As measured, In2Se3 (hexagonal) has a density of 5.8 g/cm³ (298 K). With optB86b-vdW, we obtain for In2Se3 in P63mc a density ρ of 6.05 g/cm^3 and an energy relative to competing phases of 5 meV per atom.
In the lab, NaN3 (R-3m) shows a density of 1.85 g/cm³ (298 K). Calculations on NaN3 in R-3m with DFT-r2SCAN yield a density ρ of 1.88 g/cm^3, an energy relative to competing phases of -18 meV per atom and a cohesive energy per atom of 3.99 eV per atom.
As measured, SiO2 (hexagonal quartz-like) has a density of 2.65 g/cm³. As measured, SiO2 (phase not stated) has a cohesive energy of 6.25 eV per atom (from heats of formation and atomization). Calculations on SiO2 in I-43m with DFT-r2SCAN yield a density ρ of 1.77 g/cm^3, an energy relative to competing phases of 16 meV per atom and a cohesive energy per atom of 6.46 eV per atom.
With DFT-r2SCAN, we obtain for AlBO3 in C2/c a density ρ of 2.68 g/cm^3, an energy relative to competing phases of 87 meV per atom and a cohesive energy per atom of 6.53 eV per atom.
With r²SCAN+U, we obtain for Ni2CrVO6 in R3 a density ρ of 5.40 g/cm^3 and an energy relative to competing phases of 54 meV per atom.
Calculations on Sr3WO6 in P21/c with DFT-r2SCAN yield a density ρ of 6.30 g/cm^3, an energy relative to competing phases of -22 meV per atom and a cohesive energy per atom of 6.03 eV per atom.
With DFT-r2SCAN, we obtain for MnFe6Co2 in C2/m a density ρ of 7.99 g/cm^3, an energy relative to competing phases of 82 meV per atom, a cohesive energy per atom of 4.56 eV per atom and a DOS at EF of 0.64 per eV per atom.
Experiment gives TaS3 (monoclinic, P21/m) a density of 6.2 g/cm³ (X-ray diffraction). With r²SCAN+rVV10, we obtain for TaS3 in P21/m a density ρ of 6.38 g/cm^3, an energy relative to competing phases of 46 meV per atom, a cohesive energy per atom of 5.27 eV per atom and a DOS at EF of 0.23 per eV per atom.
With DFT-r2SCAN, we obtain for ZnBiAs in P41212 a density ρ of 6.64 g/cm^3, an energy relative to competing phases of 95 meV per atom and a cohesive energy per atom of 2.26 eV per atom.
Calculations on Li3Pb2Lu3Te8 in R-3m with r²SCAN+rVV10 yield a density ρ of 6.75 g/cm^3, an energy relative to competing phases of 61 meV per atom, a cohesive energy per atom of 3.96 eV per atom and a DOS at EF of 0.09 per eV per atom.
Calculations on ZnBe2Se3 in Imm2 with DFT-r2SCAN yield a density ρ of 4.69 g/cm^3, an energy relative to competing phases of 14 meV per atom and a cohesive energy per atom of 3.67 eV per atom.
Calculations on BiSb2As in P4mm with r²SCAN+rVV10 yield a density ρ of 7.54 g/cm^3, an energy relative to competing phases of 44 meV per atom, a cohesive energy per atom of 2.78 eV per atom and a DOS at EF of 0.12 per eV per atom.
With r²SCAN+U, we obtain for NaCu3O2 in R-3m a density ρ of 4.70 g/cm^3 and an energy relative to competing phases of 84 meV per atom.
Experimentally, SrO2 (I4/mmm) has a density of 4.78 g/cm³. With rev-vdW-DF2, we obtain for SrO2 in I4/mmm a density ρ of 4.74 g/cm^3 and an energy relative to competing phases of 21 meV per atom.
With DFT-PBEsol, we obtain for BiAuTe2 in R3m a density ρ of 8.50 g/cm^3, an energy relative to competing phases of 97 meV per atom and a DOS at EF of 0.05 per eV per atom.
With DFT-r2SCAN, we obtain for Pd2CuBe3 in P4/mmm a density ρ of 7.88 g/cm^3, an energy relative to competing phases of 16 meV per atom, a cohesive energy per atom of 4.32 eV per atom and a DOS at EF of 0.25 per eV per atom.
Calculations on KPb2Mg2V3O12 in I41/acd with r²SCAN+U yield a density ρ of 5.30 g/cm^3 and an energy relative to competing phases of -1 meV per atom.
Measurements on Mn2N (phase not stated) find a density of 6.51 g/cm³ (X-ray). Calculations on ζ-Mn2N with DFT-r2SCAN yield a density ρ of 6.18 g/cm^3, an energy relative to competing phases of 38 meV per atom, a cohesive energy per atom of 4.20 eV per atom and a DOS at EF of 0.35 per eV per atom.
With DFT-r2SCAN, we obtain for AgGeSbO5 in Pna21 a density ρ of 5.63 g/cm^3, an energy relative to competing phases of 36 meV per atom and a cohesive energy per atom of 4.30 eV per atom.
Calculations on Cs2TlGaTe4 in C2 with DFT-r2SCAN yield a density ρ of 4.93 g/cm^3, an energy relative to competing phases of 42 meV per atom and a cohesive energy per atom of 2.69 eV per atom.
Calculations on Sc2Rh4O9 in P-3c1 with DFT-r2SCAN yield a density ρ of 6.51 g/cm^3, an energy relative to competing phases of 54 meV per atom and a cohesive energy per atom of 5.52 eV per atom.
With r²SCAN+rVV10, we obtain for LiAgCl2 in R-3m a density ρ of 4.11 g/cm^3, an energy relative to competing phases of 23 meV per atom and a cohesive energy per atom of 3.23 eV per atom.
Calculations on MoSiC2 in R3m with DFT-r2SCAN yield a density ρ of 5.94 g/cm^3, an energy relative to competing phases of 376 meV per atom and a cohesive energy per atom of 6.23 eV per atom.
With DFT-r2SCAN, we obtain for Al4Zr3O12 in P4/nbm a density ρ of 4.29 g/cm^3, an energy relative to competing phases of 93 meV per atom and a cohesive energy per atom of 6.86 eV per atom.